DFT results

formula & space group & system & theory & remark & E_f [eV] \\
\hline
Ti2NAs & R3m, No. 160 & neutral vacant titanium site (Va_Ti) (site 1 of 2), 28-atom supercell, referenced to the pure elements & HSE06 & doubtful: it includes the strain energy of another functional's geometry & 4.0 \\
Ga3ZnY3Ge2 & P31m, No. 157 & neutral vacant germanium site (Va_Ge), 27-atom supercell, referenced to the pure elements & PBEsol & - & 1.7 \\
Ga5InP4As2 & Pm, No. 6 & neutral vacant gallium site (Va_Ga) (site 1 of 5), 24-atom supercell, referenced to the pure elements & r2SCAN & doubtful & 4.1 \\
GaInSe3 & Cc, No. 9 & neutral vacant selenium site (Va_Se) (next to 1 Ga and 1 In), 30-atom supercell, referenced to the pure elements & HSE06 & - & 1.4 \\
Nb2Rh2InSb & I-42d & neutral Nb vacancy, 24-atom cell, from the pure elements & PBEsol & - & 3.3 \\
La2Pd4GeAs3 & P-4m2 & neutral Pd vacancy (site 3 of 3), 30-atom cell, from the pure elements & HSE06 & doubtful: it includes the strain energy of another functional's geometry & 1.9 \\
potassium hexafluoroiridate(IV) (K2IrF6) & P-3m1, No. 164 & neutral hydrogen in an interstitial position (H_i), 27-atom supercell, referenced to the pure elements & LDA & doubtful: it includes the strain energy of another functional's geometry & -0.8 \\
Sn3Si5C2Ge6 & P1, No. 1 & neutral vacant silicon site (Va_Si) (site 1 of 5), 32-atom supercell, referenced to the pure elements & rev-vdW-DF2 & doubtful: it includes the strain energy of another functional's geometry & 0.4 \\
Au2Pd3Sr & P6/mmm, No. 191 & neutral vacant strontium site (Va_Sr), 36-atom supercell, referenced to the pure elements & HSE06 & doubtful: it includes the strain energy of another functional's geometry & 4.7 \\
AuPd & Pmma, No. 51 & neutral vacant gold site (Va_Au), 32-atom host supercell, Au-rich regime & HSE06 & doubtful: it includes the strain energy of another functional's geometry & 1.6 \\
Ba3CaTe4 & Cmmm & neutral Ca-on-Ba antisite (site 2 of 2), 32-atom cell, from the pure elements & BEEF-vdW & doubtful: it includes the strain energy of another functional's geometry & 0.3 \\
TiNb2V3N6 & P1 & neutral V-on-Nb antisite (site 1 of 2), 36-atom cell, from the pure elements & PBEsol & - & 0.1 \\
AlPt2Hf2Sb & Fdd2, No. 43 & neutral vacant hafnium site (Va_Hf), 24-atom supercell, referenced to the pure elements & PBEsol & - & 4.3 \\
IrGeP & Pmn21, No. 31 & neutral germanium antisite on the phosphorus site (Ge_P), 24-atom supercell, referenced to the pure elements & MACE-MPA-0 (machine-learned potential) & - & 0.7 \\
La3MoO6 & R-3 & neutral H interstitial, 40-atom cell, from the pure elements & mBEEF & not the ground state; doubtful: it includes the strain energy of another functional's geometry & 0.5 \\
ZnCuIrY3Mg3 & P3, No. 143 & neutral vacant yttrium site (Va_Y), 27-atom supercell, referenced to the pure elements & r2SCAN & - & 3.1 \\
AuPt3As8 & R-3, No. 148 & neutral vacant arsenic site (Va_As) (next to 1 As, 1 Au and 2 Pt), 24-atom supercell, referenced to the pure elements & LDA & doubtful: it includes the strain energy of another functional's geometry & 2.3 \\
Ni4Pd3IrSi8 & Cm, No. 8 & neutral hydrogen in an interstitial position (H_i), 32-atom supercell, referenced to the pure elements & vdW-DF-C09 & doubtful: it includes the strain energy of another functional's geometry & 0.7 \\
IrMgP & P31m, No. 157 & neutral oxygen in an interstitial position (O_i), 27-atom supercell, referenced to the pure elements & r²SCAN+rVV10 & doubtful: it includes the strain energy of another functional's geometry & -0.1 \\
Mg2K2Si2O7 & P-31m, No. 162 & neutral vacant magnesium site (Va_Mg), 39-atom supercell, referenced to the pure elements & PBEsol & - & 9.2 \\
Cd2Zn3S3Se2 & Cm & neutral S vacancy (next to 1 Cd and 3 Zn), 30-atom cell, from the pure elements & GAM & doubtful: it includes the strain energy of another functional's geometry & 2.6 \\
Ga4In4P3As5 & Pm, No. 6 & neutral vacant gallium site (Va_Ga) (site 3 of 4), 32-atom supercell, referenced to the pure elements & r2SCAN & - & 4.1 \\
Ga2ZnPdSr & I-4m2, No. 119 & neutral vacant strontium site (Va_Sr), 25-atom supercell, referenced to the pure elements & MACE-MPA-0 (machine-learned potential) & - & 3.0 \\
GaMnMoC & P63mc, No. 186 & neutral vacant molybdenum site (Va_Mo), 32-atom supercell, referenced to the pure elements & r²SCAN+rVV10 & - & 1.9 \\